Computed values

AlRu2Sc2 (Immm) by DFT-r2SCAN → lightness in the CIE L*a*b* color space 79, a* value 2, colour coordinate b* 1, CIE 1976 a,b chroma 2
AgCu6 (Immm) by DFT-r2SCAN → ħω_p 8.46 eV, root-mean-square Fermi velocity 10.9 ×10⁵ m/s, resistivity–mean free path product (ρλ) 7.66 ×10⁻¹⁶ Ω m², lowest Drude plasma frequency 8.27 eV, maximum plasma frequency 8.73 eV, best-axis ρλ 7.33 ×10⁻¹⁶ Ω m²
C3Nb2Si3V4 (C2/c) by DFT-r2SCAN → reflectance at 450 nm 43 %, reflectance at 550 nm 49 %, reflectance at 633 nm 50 %, reflectance at 650 nm 50 %
Cl6KPbRb2 (P2_1/c) by r2SCAN+rVV10 → n(Pb 6p) per atom summed over filled states 1.5, n(Cl 3p) per atom summed over filled states 5.6, occupied Cl 3p band centre relative to the VBM -1.97 eV